Simulation summary

At the RPBE at r2SCAN's lattice level, interstitial H next to interstitial O in cubic Y2O3 in Ia-3 (charge -1, C1 symmetry) shows a d(H···O) from the defect H to the closest acceptor it faces of 1.461 Å and a bond length r(O–H) in the defect centre of 1.018 Å.